Calculated properties

We ran r2SCAN-D4//ωB97X-D3(BJ) on the gas-phase dissociative ionization e⁻ + GeH(OMe)2 → Ge(OMe)2⁺ (rearranged) + H + 2 e⁻ (remark: not checked against measurements) and found that its thermochemical threshold energy at 0 K is 10.03 eV.
We ran ωB97M-V//ωB97X-D3(BJ) on the gas-phase dissociative ionization e⁻ + PH2(tBu) → PH(tBu) + H⁺ + 2 e⁻ (remark: not checked against measurements) and found that its thermochemical threshold energy at 0 K is 16.93 eV.